DFT results

ScHfN<sub>2</sub> in R-3m, #166; phonons alone in PBEsol, at 300 K, with spin-orbit coupling; phonon contribution to the electrical resistivity at 300 K, including spin-orbit effects 10.13 μΩ cm; electron mean free path λ at 300 K (with SOC) 10.5 nm
Sc<sub>2</sub>TcCu in Fm-3m, #225; phonons alone in PBEsol, at 300 K, with spin-orbit coupling; phonon contribution to the electrical resistivity at 300 K, including spin-orbit effects 12.66 μΩ cm; electron mean free path λ at 300 K (with SOC) 10.8 nm